Computed values

Crystal & Space group & Case & Method & Remark & Surface energy [J/m2] \\
\hline
TiNbO$_4$ & I$\bar{4}$m2 & (100) slab, 7.8 Å slab & BLYP & doubtful: it includes the strain energy of another functional's geometry & 0.52 \\